| Formula | Symmetry | Case | Method | Remark | Binding energy to the dislocation (positive if they attract, Fermi level 0.21 eV above the valence band) [eV] | Binding energy to the dislocation (positive if they attract, Fermi level 0.54 eV above the valence band) [eV] |
|---|---|---|---|---|---|---|
| Si | Fd-3m | V on Si's site at the Lomer edge dislocation, Burgers vector 1/2⟨110⟩, line along ⟨110⟩, glide plane (001), core structure: 5/7 ring, one defect per 15.4 Å of line | DFT (r2SCAN) | this method missed its lab check; the crystal between the cell's cores is strongly sheared | 1.15 | 1.15 |